compound  case  theory  remark  thermochemical threshold energy at 0 K [eV]
ion-pair production in the gas phase (e + Bi(NH2)3 → Bi(NH2)2⁺ + NH2⁻ + e)  -  PBE0-D3(BJ)//ωB97X-D3(BJ)  not checked against measurements  8.46
gas-phase dissociative ionization e⁻ + Si(OH)3(OEt) → Si(OH)2(OEt)⁺ + OH + 2 e⁻  -  CCSD(T)//ωB97X-D3(BJ)  not checked against measurements  12.28
gas-phase dissociative electron attachment e⁻ + MoO2MeCl → MoO2Cl⁻ + CH3  -  B2GP-PLYP-D3(BJ)//ωB97X-D3(BJ)  not checked against measurements; a ground state's spin is unsure  0.76
reaction B(SiH3)Cl2(g) + e⁻ → BCl2(g) + SiH3⁻(g)  -  PBE0-D3(BJ)//ωB97X-D3(BJ)  not checked against measurements  2.22
gas-phase dissociative electron attachment e⁻ + Al(dmae) → Al⁻ + dmae  dmae: 2-dimethylaminoethoxo  B2GP-PLYP-D3(BJ)//ωB97X-D3(BJ)  not checked against measurements  5.08
gas-phase dissociative electron attachment e⁻ + SiMe(CF3) → Si(CF3)⁻ + CH3  -  r²SCAN-D4//ωB97X-D3(BJ)  not checked against measurements  0.99
gas-phase ion-pair dissociation e⁻ + WSCl4 → WCl4⁺ + S⁻ + e⁻  -  B2GP-PLYP-D3(BJ)//ωB97X-D3(BJ)  not checked against measurements  10.43
the gas-phase ion-pair formation e⁻ + PtMe → Pt⁻ + CH3⁺ + e⁻  -  CCSD(T)//ωB97X-D3(BJ)  not checked against measurements  10.66